Computed values

We ran r2SCAN meta-GGA on a (010)-oriented surface of SrB₂O₄ in #60 (terminated by 2 O, with 2 B beneath, from the bulk band edges) and found that its ionization potential is 6.83 eV.
When the (100) surface of BaUTiO6 in P21/c (ending in Ba over O, from the bulk band edges) is calculated with HSE06 hybrid DFT, the ionization potential is 6.35 eV.